- monoclinic zirconium oxide (space group P2₁/c), Tc substituting for Zr (Tc(Zr)), spin magnetic moments of 1 and 2 μB in charge states +2 and +1, respectively: r²SCAN + one-dimensional multiphonon theory with HSE06 coupling (remark: the host also self-traps holes; such values missed their lab check badly, and real capture can be far faster) σp(T = 300 K) for direct multiphonon capture of a hole at a defect of charge +1 4.9e-18 cm²
- rutile stannic oxide (space group P4₂/mnm), Ni substituting for Sn (Ni(Sn)), net magnetization 0 μB (q = 0), 1 μB (q = -1), metastable geometry for q = -1: r²SCAN + one-dimensional multiphonon theory with HSE06 coupling (remark: other routes probably dominate; depends on where the coupling is taken; such values missed their lab check badly, and real capture can be far faster) σp(T = 300 K) for direct multiphonon capture of a hole at a defect of charge -1 1.4e-19 cm²
- 4H-carborundum, Si–F complex (Si(C)–Fᵢ), h configuration on the C sublattice, M(q = 0) = 1 μ_B, M(q = -1) = 0 μ_B: HSE06 + one-dimensional multiphonon theory (remark: one charge is never the lowest (negative U); such values missed their lab check badly, and real capture can be far faster) σn (direct multiphonon, 300 K, q = 0) 2.5e-20 cm², σn (direct multiphonon, 150 K, q = 0) 1.4e-20 cm², σn (direct multiphonon, 450 K, q = 0) 6.2e-20 cm², direct multiphonon electron capture coefficient at room temperature for the defect in charge state 0 5e-13 cm³/s, local Arrhenius activation energy of the electron-capture cross-section σn at about 300 K, trap charge 0 before capture 0.04 eV
- argutite (germanium oxide), Co substituting for Ge (Co(Ge)), spin magnetic moments of 1 and 0 μB in charge states 0 and -1, respectively: r²SCAN + one-dimensional multiphonon theory with HSE06 coupling (remark: a lower electronic state was found; from an extrapolated curve; other routes probably dominate; depends on where the coupling is taken; such values missed their lab check badly, and real capture can be far faster) σp(T = 300 K) for direct multiphonon capture of a hole at a defect of charge -1 1.7e-14 cm²
- bixbyite indium sesquioxide, N–H complex (N(O)–Hᵢ), net magnetization 1 μB (q = +1), 0 μB (q = 0), metastable geometry for q = 0: DD-r²SCAN + one-dimensional multiphonon theory with HSE06 coupling (remark: one charge is never the lowest (negative U); the host also self-traps holes; such values missed their lab check badly, and real capture can be far faster) σp(T = 300 K) for direct multiphonon capture of a hole at a defect of charge 0 6e-20 cm²
- zinc blende indium(III) phosphide, Bi substituting for In (Bi(In)), spin magnetic moments of 0 and 1 μB in charge states +2 and +1, respectively: HISS + one-dimensional multiphonon theory with HSE06 coupling (remark: from an extrapolated curve; other routes probably dominate; such values missed their lab check badly, and real capture can be far faster) σn (direct multiphonon, 300 K, q = +2) 2.9e-23 cm²
- α-gallium(III) nitride, Zn–vacancy complex (Zn(Ga)–V(N)), spin magnetic moments of 0 and 1 μB in charge states +2 and +1, respectively: DD-r²SCAN + one-dimensional multiphonon theory with HSE06 coupling (remark: one charge is never the lowest (negative U); from an extrapolated curve; other routes probably dominate; such values missed their lab check badly, and real capture can be far faster) σn (direct multiphonon, 300 K, q = +2) 2.8e-19 cm²
- beta-Si3N4 (space group P63/m), P on Si's site next to a vacancy of N, on the N site with 3 Si neighbours at a mean 1.74 Å, net spin 0 μB at charge +2 and 1 μB at charge +1: r²SCAN + one-dimensional multiphonon theory with HSE06 coupling (remark: one charge is never the lowest (negative U); one vibration describes it poorly; such values missed their lab check badly, and real capture can be far faster) σp(T = 300 K) for direct multiphonon capture of a hole at a defect of charge +1 1.9e-19 cm²
- α-aluminium oxide (space group R3̄c), interstitial Ni (Niᵢ), spin magnetic moments of 1 and 0 μB in charge states +1 and 0, respectively: HISS + one-dimensional multiphonon theory with HSE06 coupling (remark: one vibration describes it poorly; near or past the s-wave limit, so it only shows fast capture; such values missed their lab check badly, and real capture can be far faster) σn (direct multiphonon, 300 K, q = +1) 3.2e-12 cm²
- quartz (silicon dioxide) (space group P3₂21), Tc substituting for Si (Tc(Si)), net magnetization 3 μB (q = -2), 4 μB (q = -3), metastable geometry for q = -2: DD-r²SCAN + one-dimensional multiphonon theory with HSE06 coupling (remark: an unsure charge correction; the repulsion is overstated; such values missed their lab check badly, and real capture can be far faster) σn (direct multiphonon, 300 K, q = -2) 8e-23 cm²
- ZnTe (space group F-43m), vacancy of Te, net spin 1 μB at charge +1 and 0 μB at charge 0: r²SCAN + one-dimensional multiphonon theory with HSE06 coupling (remark: one charge is never the lowest (negative U); one vibration describes it poorly; from an extrapolated curve; such values missed their lab check badly, and real capture can be far faster) σp(T = 300 K) for direct multiphonon capture of a hole at a defect of charge 0 8.2e-17 cm²
- diamond cubic elemental silicon, Au–S complex (Au(Si)–S(Si)), spin magnetic moments of 2 and 1 μB in charge states +1 and 0, respectively: HSE06 + one-dimensional multiphonon theory (remark: the spin is unsure; from an extrapolated curve; other routes probably dominate; such values missed their lab check badly, and real capture can be far faster) σp(T = 300 K) for direct multiphonon capture of a hole at a defect of charge 0 5.2e-17 cm², σp(T = 150 K) for direct multiphonon capture of a hole at a defect of charge 0 1.3e-18 cm², σp(T = 450 K) for direct multiphonon capture of a hole at a defect of charge 0 2.6e-16 cm², hole trapping coefficient at room temperature via direct multiphonon emission, trap charge state 0 prior to capture 8e-10 cm³/s, Ea(σp) near 300 K, q = 0 before capture 0.12 eV
- β-Ga2O3 (space group C2/m), Cd on Ga's site, on the Ga site with 6 O neighbours at a mean 2.00 Å, net spin 1 μB at charge 0 and 0 μB at charge -1: DD-r²SCAN + one-dimensional multiphonon theory with HSE06 coupling (remark: the host also self-traps holes; from an extrapolated curve; near or past the s-wave limit, so it only shows fast capture; such values missed their lab check badly, and real capture can be far faster) σp(T = 300 K) for direct multiphonon capture of a hole at a defect of charge -1 1.3e-14 cm²
- HfZrO4 (space group Pc), Ge on Hf's site, net spin 1 μB at charge -1 and 0 μB at charge -2: DD-r²SCAN + one-dimensional multiphonon theory with HSE06 coupling (remark: one charge is never the lowest (negative U); such values missed their lab check badly, and real capture can be far faster) σn (direct multiphonon, 300 K, q = -1) 1.8e-19 cm²
- c-boron nitride, interstitial N (Nᵢ), spin magnetic moments of 1 and 0 μB in charge states 0 and -1, respectively: r²SCAN + one-dimensional multiphonon theory with HSE06 coupling (remark: the carrier changes its orbital on the way; from an extrapolated curve; other routes probably dominate; such values missed their lab check badly, and real capture can be far faster) σp(T = 300 K) for direct multiphonon capture of a hole at a defect of charge -1 4.3e-20 cm²
- cubic yttrium(III) oxide (space group Ia3̄), Cu substituting for Y (Cu(Y)), yttrium site having 6 oxygen neighbours, mean distance 2.28 Å, excess of spin-up over spin-down worth 2 μB at charge 0 and 1 μB at charge -1, charge 0 relaxed to a metastable form: HISS + one-dimensional multiphonon theory with HSE06 coupling (remark: the host also self-traps holes; from an extrapolated curve; near or past the s-wave limit, so it only shows fast capture; such values missed their lab check badly, and real capture can be far faster) σp(T = 300 K) for direct multiphonon capture of a hole at a defect of charge -1 1e-14 cm²
- rutile titania (space group P4₂/mnm), Cu substituting for Ti (Cu(Ti)), spin magnetic moments of 1 and 0 μB in charge states -2 and -3, respectively: r²SCAN + one-dimensional multiphonon theory with HSE06 coupling (remark: depends on the cell's size; other routes probably dominate; such values missed their lab check badly, and real capture can be far faster) σn (direct multiphonon, 300 K, q = -2) 1.4e-17 cm²
- monoclinic hafnium dioxide, Sn–Ta complex (Sn(Hf)–Ta(Hf)), spin magnetic moments of 1 and 2 μB in charge states -2 and -3, respectively: HSE06 + one-dimensional multiphonon theory (remark: the pair isn't bound at some charges; depends on where the coupling is taken; such values missed their lab check badly, and real capture can be far faster) σn (direct multiphonon, 300 K, q = -2) 1.2e-21 cm², σn (direct multiphonon, 150 K, q = -2) 1.5e-23 cm², σn (direct multiphonon, 450 K, q = -2) 1.1e-20 cm², direct multiphonon electron capture coefficient at room temperature for the defect in charge state -2 1.1e-14 cm³/s, local Arrhenius activation energy of the electron-capture cross-section σn at about 300 K, trap charge -2 before capture 0.15 eV
- wurtzite zinc(II) oxide (space group P6₃mc), Ru substituting for Zn (Ru(Zn)), net magnetization 0 μB (q = +2), 1 μB (q = +1), metastable geometry for q = +1: r²SCAN + one-dimensional multiphonon theory with HSE06 coupling (remark: a lower electronic state was found; from an extrapolated curve; other routes probably dominate; such values missed their lab check badly, and real capture can be far faster) σn (direct multiphonon, 300 K, q = +2) 2.2e-16 cm²